First-principles data

r²SCAN+rVV10 predicts that Pt(111) slab, initially bare, with O surface coverage of 22.5 atoms per square nanometre (0.80 nm² supercell) (remark: a rebuilt layer, which a real surface needn't reach; from a provisional projection; r2SCAN+rVV10's magnetism here may be an artefact) has an average ICOHP of the intact Pt–Pt back bonds before surface modification, for a lifted surface Pt that binds 6 added O of -1.17 eV and a post-modification mean ICOHP of intact back-bonds to Pt, for lifted surface Pt bonded to 6 added O of -0.03 eV.